* triclinic C₁₀H₈N₄I₄ (P-1): r2SCAN + spin-orbit coupling VB spin splitting 0.00 meV, linear spin-splitting coefficient for holes 0.00 eV Å, conduction-electron spin splitting 0.00 meV, spin-splitting coefficient α_CB 0.00 eV Å
* HgZn3(CO3)4 (R32): r2SCAN + spin-orbit coupling VB spin splitting 0.00 meV, conduction-electron spin splitting 0.00 meV
* tetragonal SrZn₂As₂ (I4/mmm): r2SCAN + spin-orbit coupling VB spin splitting 0.00 meV, linear spin-splitting coefficient for holes 0.00 eV Å, conduction-electron spin splitting 0.00 meV, spin-splitting coefficient α_CB 0.00 eV Å
* monoclinic Zn(NH₃)₂Se₄ (P2₁): r2SCAN + spin-orbit coupling VB spin splitting 26 meV, conduction-electron spin splitting 29 meV, spin-splitting coefficient α_CB 0.14 eV Å
* C7H8Cl3N (P21/c): r2SCAN + spin-orbit coupling VB spin splitting 0.00 meV, linear spin-splitting coefficient for holes 0.00 eV Å, conduction-electron spin splitting 0.00 meV, spin-splitting coefficient α_CB 0.00 eV Å
* CsGeH (P21/m): r2SCAN + spin-orbit coupling VB spin splitting 0.00 meV, linear spin-splitting coefficient for holes 0.00 eV Å, conduction-electron spin splitting 0.00 meV, spin-splitting coefficient α_CB 0.00 eV Å
* monoclinic (NH₄)₃P₃O₆N₃H₃·H₂O (P2₁): r2SCAN + spin-orbit coupling VB spin splitting 0.00 meV, conduction-electron spin splitting 0.00 meV
* trigonal LiAgPdBr₆ (P-31c): r2SCAN + spin-orbit coupling VB spin splitting 0.00 meV, linear spin-splitting coefficient for holes 0.00 eV Å, conduction-electron spin splitting 0.00 meV, spin-splitting coefficient α_CB 0.00 eV Å
* CuPt-type In₀.₅Ga₀.₅As: r2SCAN + spin-orbit coupling VB spin splitting 0.00 meV, linear spin-splitting coefficient for holes 0.10 eV Å, conduction-electron spin splitting 7 meV, spin-splitting coefficient α_CB 1.6 eV Å
* monoclinic SrLu₂F₈ (C2/m): r2SCAN + spin-orbit coupling VB spin splitting 0.00 meV, linear spin-splitting coefficient for holes 0.00 eV Å, conduction-electron spin splitting 0.00 meV, spin-splitting coefficient α_CB 0.00 eV Å
* tetragonal CaZnPF (P4/nmm): r2SCAN + spin-orbit coupling VB spin splitting 0.00 meV, linear spin-splitting coefficient for holes 0.00 eV Å, conduction-electron spin splitting 0.00 meV, spin-splitting coefficient α_CB 0.00 eV Å
* Rb2CuAuO4 (Amm2): r2SCAN + spin-orbit coupling VB spin splitting 1 meV, conduction-electron spin splitting 0.00 meV
* tetragonal C₁₂H₁₂BBrCdN₈ (P4/n): r2SCAN + spin-orbit coupling VB spin splitting 0.00 meV, linear spin-splitting coefficient for holes 0.00 eV Å, conduction-electron spin splitting 0.00 meV, spin-splitting coefficient α_CB 0.00 eV Å
* RbNa3Zn2Sn2 (Pm): r2SCAN + spin-orbit coupling VB spin splitting 14 meV, conduction-electron spin splitting 13 meV
* tetragonal K₂MgGeSe₄ (I-42m): r2SCAN + spin-orbit coupling VB spin splitting 0.00 meV, conduction-electron spin splitting 0.00 meV
* BaIn2Br6 (R3): r2SCAN + spin-orbit coupling VB spin splitting 3 meV, conduction-electron spin splitting 0.00 meV
* trigonal Sr₃Ga₂HfO₈ (P-3m1): r2SCAN + spin-orbit coupling VB spin splitting 0.00 meV, linear spin-splitting coefficient for holes 0.00 eV Å, conduction-electron spin splitting 0.00 meV, spin-splitting coefficient α_CB 0.00 eV Å
* RbIrO4 (C2/c): r2SCAN + spin-orbit coupling VB spin splitting 0.00 meV, linear spin-splitting coefficient for holes 0.00 eV Å, conduction-electron spin splitting 0.00 meV, spin-splitting coefficient α_CB 0.00 eV Å
* SiTe2 (I-42d): r2SCAN + spin-orbit coupling VB spin splitting 58 meV, linear spin-splitting coefficient for holes 0.69 eV Å, conduction-electron spin splitting 0.00 meV
* C30H24N10O2 (P-1): r2SCAN + spin-orbit coupling VB spin splitting 0.00 meV, linear spin-splitting coefficient for holes 0.00 eV Å, conduction-electron spin splitting 0.00 meV, spin-splitting coefficient α_CB 0.00 eV Å
* monoclinic KSi₂O₄(OH) (C2/m): r2SCAN + spin-orbit coupling VB spin splitting 0.00 meV, linear spin-splitting coefficient for holes 0.00 eV Å, conduction-electron spin splitting 0.00 meV, spin-splitting coefficient α_CB 0.00 eV Å
* hexagonal KSrBO₃ (P6₃/mmc): r2SCAN + spin-orbit coupling VB spin splitting 0.00 meV, linear spin-splitting coefficient for holes 0.00 eV Å, conduction-electron spin splitting 0.00 meV, spin-splitting coefficient α_CB 0.00 eV Å
* AgTaO2F2 (P21/m): r2SCAN + spin-orbit coupling VB spin splitting 0.00 meV, linear spin-splitting coefficient for holes 0.00 eV Å, conduction-electron spin splitting 0.00 meV, spin-splitting coefficient α_CB 0.00 eV Å
* monoclinic C₁₀H₄I₂ (P2₁/c): r2SCAN + spin-orbit coupling VB spin splitting 0.00 meV, linear spin-splitting coefficient for holes 0.00 eV Å, conduction-electron spin splitting 0.00 meV, spin-splitting coefficient α_CB 0.00 eV Å